Computed values

formula & system & functional & remark & bond dissociation energy at 0 K [eV] \\
\hline
the gas-phase dissociation NiF(iPr-amd) → NiF + iPr-amd & iPr-amd: N,N'-diisopropylacetamidinato & ωB97M-V//ωB97X-D3(BJ) & not checked against measurements & 3.84 \\
gas-phase dissociation Cu(acac)(C2Me2) → Cu(acac) + MeC≡CMe & C2Me2: 2-butyne, acac: acetylacetonato & r2SCAN-D4//ωB97X-D3(BJ) & not checked against measurements & 2.03 \\
gas-phase dissociation MnCp(CO)2(PH3) → MnCp(CO)(PH3) + CO & - & r2SCAN-D4//ωB97X-D3(BJ) & not checked against measurements; the double hybrid and the other functionals disagree; a ground state's spin is unsure & 2.38 \\
gas-phase dissociation As(NEt2)2(OH) → As(NEt2)(OH) + NEt2 & - & r2SCAN-D4//ωB97X-D3(BJ) & not checked against measurements & 2.23 \\